Simulation summary

According to r²SCAN+rVV10, the reaction O-H* + TiCp(NMe2)3 → O-Ti(C5H5)(NMe2)2* + HNMe2 (first ligand exchange) on α-cristobalite SiO₂(101) at a hydroxyl coverage of 4.9 nm⁻² (one OH per silanol Si) (1.63 nm² cell) (remark: the saddle covers only a later part of the step) has a μz(TS) − μz(initial surface) per cell with z pointing out of the surface of 0.86 e Å, a Hirshfeld partial charge of the reacting O at the TS of -0.40 e, a Hirshfeld partial charge of the reacting H at the TS of 0.07 e, a Hirshfeld partial charge of the reacting Ti at the TS of 0.85 e and a Hirshfeld partial charge of the reacting N at the TS of -0.15 e.